First-principles data

r2SCAN+rVV10 predicts that a W(110) coating on thortveitite-structured Sc2Si2O7(110) (remark: this method failed a lab check: a work of adhesion's change between two substrates) has a work of interfacial separation per unit area of 1.30 J m⁻², a work of adhesion (limited to the metal's work of cohesion) of 1.30 J m⁻² and an equilibrium wetting angle θeq of 132 deg.
r2SCAN+rVV10 predicts that P4/nmm Ba2OTe(001) on F-43m AlP(110) has an interface separation energy of 0.373 J m⁻², a shortest nearest-neighbour distance across the interface of 2.70 Å and an interfacial dipole shift of -1.08 eV.
r2SCAN+rVV10 gives P63/mmc MoTe2(0001) on Fm-3m CaTe(100) an interface separation energy of 0.305 J m⁻², a shortest nearest-neighbour distance across the interface of 3.95 Å and an interfacial dipole shift of 0.104 eV.
r2SCAN+rVV10 gives P21/c TaON(11-1) on R3m KBrO3(11-20) an interface separation energy of 0.866 J m⁻², a shortest nearest-neighbour distance across the interface of 2.14 Å and an interfacial dipole shift of 1.57 eV.
r2SCAN+rVV10 predicts that a Nb(110) coating on Al-terminated 312 MAX-structured Ti3AlC2(0001) has a work of interfacial separation per unit area of 3.89 J m⁻², a work of adhesion (limited to the metal's work of cohesion) of 3.89 J m⁻², an equilibrium wetting angle θeq of 55.2 deg and an interfacial spacing d of 2.27 Å.
r2SCAN+rVV10 predicts that bcc Na(100) on orthorhombic Ir2Si(001) has an interface separation energy of 1.82 J m⁻², a shortest nearest-neighbour distance across the interface of 2.82 Å and a contact potential difference Φ(film) − Φ(substrate) of -2.49 eV.
r2SCAN+rVV10 predicts that P4mm BaTiO3(110) on Pm-3m SrTiO3(110), fit 2 has an interface separation energy of 3.07 J m⁻² and a shortest nearest-neighbour distance across the interface of 1.91 Å.
r2SCAN+rVV10 predicts that P3221 SiO2(10-10) on Fm-3m Ar(110) has an interface separation energy of 0.0755 J m⁻², a shortest nearest-neighbour distance across the interface of 3.13 Å and an interfacial dipole shift of 0.153 eV.
r2SCAN+rVV10 predicts that MoSi2-type OsAl2(101) on hexagonal MoTe2(0001) has an interface separation energy of 0.604 J m⁻², a shortest nearest-neighbour distance across the interface of 2.60 Å and an interfacial dipole shift of -0.0667 eV.
r2SCAN+rVV10 gives F-43m BN(110) on P63/mmc WSe2(0001) an interface separation energy of 0.335 J m⁻², a shortest nearest-neighbour distance across the interface of 3.26 Å and an interfacial dipole shift of -0.0456 eV.
r2SCAN+rVV10 gives orthorhombic BaSiN2(010) on orthorhombic Rb2PtS2(001) an interface separation energy of 0.809 J m⁻², a shortest nearest-neighbour distance across the interface of 2.84 Å and an interfacial dipole shift of 0.447 eV.
r2SCAN+rVV10 gives a Fe(110) coating on δ-MoN-structured MoN(10−10) a work of interfacial separation per unit area of 3.57 J m⁻², a work of adhesion (limited to the metal's work of cohesion) of 3.57 J m⁻², an equilibrium wetting angle θeq of 75.1 deg and an interfacial spacing d of 1.64 Å.
r2SCAN+rVV10 predicts that cubic PbSe(100) on tetragonal ZnF2(100) has an interface separation energy of 0.339 J m⁻², a shortest nearest-neighbour distance across the interface of 2.70 Å and an interfacial dipole shift of -1.16 eV.
r2SCAN+rVV10 gives tetragonal V3B2(100) on hexagonal Pd2Ge(10-11) an interface separation energy of 4.15 J m⁻², a shortest nearest-neighbour distance across the interface of 2.11 Å and a contact potential difference Φ(film) − Φ(substrate) of -0.897 eV.
r2SCAN+rVV10 gives tetragonal ZrO2(001) on monoclinic SrSiO3(11-1) an interface separation energy of 0.897 J m⁻², a shortest nearest-neighbour distance across the interface of 2.19 Å and an interfacial dipole shift of 1.09 eV.
r2SCAN+rVV10 predicts that Fddd TiSi2(010) on P-3m1 Ba5Nb4O15(0001) (remark: this method failed a lab check: work of separation) has an interface separation energy of 1.14 J m⁻².
r2SCAN+rVV10 gives cubic TaIr3(111) on tetragonal CuAl2(110) an interface separation energy of 4.74 J m⁻², a shortest nearest-neighbour distance across the interface of 2.48 Å and a contact potential difference Φ(film) − Φ(substrate) of 0.859 eV.
r2SCAN+rVV10 predicts that cubic Mo3Ge(110) on fcc Al(100), lattice match 4 has an interface separation energy of 4.66 J m⁻², a shortest nearest-neighbour distance across the interface of 2.49 Å and a contact potential difference Φ(film) − Φ(substrate) of -0.403 eV.
r2SCAN+rVV10 predicts that hexagonal VB2(10-11) on hexagonal Ti2GaC(0001) has an interface separation energy of 4.79 J m⁻², a shortest nearest-neighbour distance across the interface of 2.17 Å and a contact potential difference Φ(film) − Φ(substrate) of -0.112 eV.
r2SCAN+rVV10 predicts that P63/m Si3N4(10-10) on P21/c LaTaO4(100) has an interface separation energy of 2.44 J m⁻², a shortest nearest-neighbour distance across the interface of 1.69 Å and an interfacial dipole shift of 2.72 eV.
r2SCAN+rVV10 gives Fm-3m TaN(100) on I41/amd ScVO4(110) (remark: this method failed a lab check: work of separation) an interface separation energy of 1.71 J m⁻².
r2SCAN+rVV10 gives orthorhombic Ag3Sn(001) on hexagonal Ti(10-10) an interface separation energy of 3.38 J m⁻², a shortest nearest-neighbour distance across the interface of 2.86 Å and a contact potential difference Φ(film) − Φ(substrate) of 0.538 eV.
r2SCAN+rVV10 gives hexagonal MoS2(0001) on rhombohedral Sb2Te3(0001) an interface separation energy of 0.273 J m⁻², a shortest nearest-neighbour distance across the interface of 3.53 Å and an interfacial dipole shift of 0.150 eV.
r2SCAN+rVV10 predicts that CuAu(101) on Mo2N(100) (anti-anatase structure) has a work of interfacial separation per unit area of 2.81 J m⁻², a work of adhesion (limited to the metal's work of cohesion) of 2.81 J m⁻², an equilibrium wetting angle θeq of 4.29 deg and an interfacial spacing d of 2.32 Å.